Formula	Symmetry	Case	Theory	Remark	Result
diamond cubic elemental silicon	Fd-3m	Fe$_\text{i}$ defect, charge +1, spin 3/2, about C3v symmetry, nucleus: Si with 4 Si at 2.33 to 2.35 Å, 4.8 Å from the atom with the most spin	PBEsol on HSE06 geometries	-	local spin population from Voronoi analysis 0.025 electrons
monoclinic HfO2	P21/c	interstitial Co, charge +3, spin 1, about Ci symmetry, nucleus: Hf with 7 O at 2.02 to 2.22 Å and 1 Co at 2.59 Å, 2.59 Å from the atom with the most spin, mean of 2 alike	DD-PBE0 on HSE06 geometries	-	local spin population from Voronoi analysis -0.001 electrons
4H-carborundum	-	V$_\text{Si}$ defect, 4H polytype, charge -2, spin 1, on the quasi-cubic site of Si, about Cs symmetry, nucleus: C with 3 Si at 1.83 Å, with the most spin	r²SCAN on HSE06 geometries	not fully relaxed	local spin population from Voronoi analysis 0.589 electrons
quartz (silicon dioxide)	P3$_{2}$21	Au$_\text{Si}$ defect, charge -2, spin 1/2, about C1 symmetry, nucleus: Au with 4 O at 1.97 to 2.38 Å, part of the defect and with the most spin	HSE06	-	local spin population from Voronoi analysis 0.609 electrons; s contribution to the site's PAW-sphere spin magnetisation 0.084 electrons; N$_{p}$↑ − N$_{p}$↓ in the atom's PAW sphere 0.018 electrons; integrated d spin density inside the atomic PAW sphere 0.446 electrons
beta-trisilicon tetranitride	-	P$_\text{Si}$-H$_\text{i}$ complex, charge -1, spin 1/2, about C1 symmetry, nucleus: P with 2 N at 1.74 to 1.76 Å, part of the defect and with the most spin	HSE06	this charge is never the stable one	local spin population from Voronoi analysis 0.596 electrons; s contribution to the site's PAW-sphere spin magnetisation 0.021 electrons; N$_{p}$↑ − N$_{p}$↓ in the atom's PAW sphere 0.370 electrons; integrated d spin density inside the atomic PAW sphere 0.011 electrons